DFT results

PBEsol run on Ti5NbC2N4 (space group Amm2) finished: lowest ω_opt(Γ) (< 0 if imaginary) = 142.5 cm-1
rVV10 run on tetradymite-type Sb2SeTe2 (space group R-3m), under +4.5% shear between [1-100] and [0001] finished: lowest ω_opt(Γ) (< 0 if imaginary) = 39.72 cm-1
EAM (force field) run on TiTa7 (space group P4/mmm) finished: lowest ω_opt(Γ) (< 0 if imaginary) = 76.51 cm-1
SevenNet-0 (machine-learned potential) run on Mn-Co-Sn compound Mn2CoSn3 (space group Cmmm) finished: lowest ω_opt(Γ) (< 0 if imaginary) = 50.22 cm-1
HSE06 run on Pd-Au compound Pd7Au (space group Fm-3m) finished: lowest ω_opt(Γ) (< 0 if imaginary) = 86.36 cm-1
PET-MAD-S 1.6 (machine-learned potential) run on infinite-layer CuCaO2, +1.5% strain along [110], no Poisson relaxation finished: lowest ω_opt(Γ) (< 0 if imaginary) = 118.4 cm-1
HSE06 run on barium strontium telluride (Ba4SrTe5) (space group R-3m), uniaxially strained by +2.4% along [0001] finished: lowest ω_opt(Γ) (< 0 if imaginary) = 33.55 cm-1
SevenNet-0 (machine-learned potential) run on scandium molybdenum tin nitride (ScMoSnN) (space group P-6m2) finished: lowest ω_opt(Γ) (< 0 if imaginary) = 52.58 cm-1
r2SCAN run on Cu-Ag compound CuAg (space group P-6m2) finished: lowest ω_opt(Γ) (< 0 if imaginary) = 89.78 cm-1, ρph(300 K) in the ab plane = 3.941 μΩ cm, phonon-induced electrical resistivity in the c direction at 300 K = 3.948 μΩ cm, electron-phonon coupling strength λ = 0.268, electronic mean free path ℓ at 300 K = 20.91 nm
PBEsol run on Sc2ZnO4 spinel finished: lowest ω_opt(Γ) (< 0 if imaginary) = 110.2 cm-1, mean electronic dielectric constant ε∞ = 4.554, direction-averaged lattice contribution to the thermal conductivity at 300 K = 14.38 W/m·K, isotropic average of the lattice thermal conductivity tensor at 300 K in the absence of isotopic disorder = 14.52 W/m·K, static refractive index n(0) averaged over directions = 2.134, Δn (ne − no) = 0.000
r2SCAN run on scandium gallium aluminum phosphide (ScGa4AlP6) (space group P3m1) finished: lowest ω_opt(Γ) (< 0 if imaginary) = 29.22 cm-1, mean electronic dielectric constant ε∞ = 9.028, static refractive index n(0) averaged over directions = 3.005, Δn (ne − no) = 0.007
PBEsol run on zirconium hafnium oxide (ZrHf2O6) (space group Cm) finished: lowest ω_opt(Γ) (< 0 if imaginary) = -103.0 cm-1, mean electronic dielectric constant ε∞ = 4.753, static refractive index n(0) averaged over directions = 2.180
HSE06 run on HfCdAg2S2Te2 (space group Fmm2) finished: lowest ω_opt(Γ) (< 0 if imaginary) = 33.66 cm-1
r2SCAN run on Ti-Mn-Fe compound Ti2Mn3Fe (space group R-3m) (remark: doubtful) finished: lowest ω_opt(Γ) (< 0 if imaginary) = 170.9 cm-1
PBEsol run on cobalt aluminum germanide (Co3Al2Ge2) (space group Immm), (100)-plane biaxial strain: +0.5% finished: lowest ω_opt(Γ) (< 0 if imaginary) = 107.0 cm-1
PBEsol run on Sr3Ti2GeO9 (space group P-3m1) finished: lowest ω_opt(Γ) (< 0 if imaginary) = 111.2 cm-1, mean electronic dielectric constant ε∞ = 5.537, direction-averaged lattice contribution to the thermal conductivity at 300 K = 6.273 W/m·K, κL (⊥ c, 300 K) = 6.373 W/m·K, κL along the c axis at 300 K = 6.072 W/m·K, isotropic average of the lattice thermal conductivity tensor at 300 K in the absence of isotopic disorder = 6.293 W/m·K
HSE06 run on barium strontium manganese oxide (Ba2SrMn2O8) (space group R-3m), (0001)-plane biaxial strain: +0.75% finished: lowest ω_opt(Γ) (< 0 if imaginary) = -49.71 cm-1
Stillinger-Weber (force field) run on mercury zinc telluride (HgZn4Te5) (space group R3m), uniaxially strained by -1.5% along [1-100] finished: lowest ω_opt(Γ) (< 0 if imaginary) = 27.16 cm-1
r2SCAN run on Mn2CSb (space group P63/mmc), at the lattice parameters of Nb2CSb finished: lowest ω_opt(Γ) (< 0 if imaginary) = 23.88 cm-1
PBEsol run on Al3In2P2Sb3 (space group R3m) finished: lowest ω_opt(Γ) (< 0 if imaginary) = 30.40 cm-1
PBEsol run on lithium mercury nitride (Li4HgN2) (space group R-3m) finished: lowest ω_opt(Γ) (< 0 if imaginary) = 153.4 cm-1, mean electronic dielectric constant ε∞ = 6.485, direction-averaged lattice contribution to the thermal conductivity at 300 K = 5.471 W/m·K, κL (⊥ c, 300 K) = 4.383 W/m·K, κL along the c axis at 300 K = 7.645 W/m·K, isotropic average of the lattice thermal conductivity tensor at 300 K in the absence of isotopic disorder = 5.533 W/m·K
HSE06+D3 run on TiAs2S6 (space group R3), +1.5% biaxial strain in the (0001) plane finished: lowest ω_opt(Γ) (< 0 if imaginary) = 96.17 cm-1
PBEsol run on KHCl2 (space group I4/mcm), on the lattice of KHBr2 finished: lowest ω_opt(Γ) (< 0 if imaginary) = 36.89 cm-1, mean electronic dielectric constant ε∞ = 2.375, static refractive index n(0) averaged over directions = 1.541, Δn (ne − no) = -0.126
r2SCAN+D3(BJ) run on SnSTe (space group R-3m) finished: lowest ω_opt(Γ) (< 0 if imaginary) = 23.69 cm-1